First-principles data

Formula, Symmetry, Case, Functional, Result
tetragonal Rh2Cu, I4/mcm, +0.5% biaxial strain in the (100) plane, MACE-MPA-0 (machine-learned potential), E(ε) − E(0) 0.059 meV/atom; average of the two in-plane principal stresses (tension taken as positive) 0.125 GPa
Pt3TeS2Se3, -, "freestanding sheet, -1% biaxial strain in its plane", MACE-MPA-0 (machine-learned potential), E(ε) − E(0) 2.019 meV/atom; mean in-plane stress (σxx + σyy)/2 (negative in compression) -0.829 N/m
anatase titanium dioxide, I41/amd, +2% biaxial strain in the (001) plane, PBEsol+D3(BJ), E(ε) − E(0) 8.470 meV/atom; average of the two in-plane principal stresses (tension taken as positive) 6.215 GPa
trigonal Cs2PtC2, P-3m1, -2.25% biaxial strain in the (10-10) plane, PBE, E(ε) − E(0) 14.73 meV/atom; average of the two in-plane principal stresses (tension taken as positive) -3.480 GPa